DFT results

Q: What does r2SCAN give for rhombohedral BBa2GaPt6 (R-3m)?
A: The volume-normalized absorption cross section of a small nanosphere in water (400–700 nm) is 17 μm²/μm³ and the volume-normalized absorption cross section of a small nanosphere in water (700–1350 nm) is 4.1 μm²/μm³.

Q: What does r2SCAN+rVV10 give for cubic Br6RhTl2 (Fm-3m)?
A: The volume-normalized absorption cross section of a small nanosphere in water (400–700 nm) is 7.6 μm²/μm³ and the volume-normalized absorption cross section of a small nanosphere in water (700–1350 nm) is 1.1 μm²/μm³.